First-principles data

GGA-PBEsol run on cubic Laves phase CeNi2, lanthanum substituting for cerium (La_Ce), 1 out of 8 finished: DOS near E_F (about ±0.4 eV) = 2.004 states/eV per atom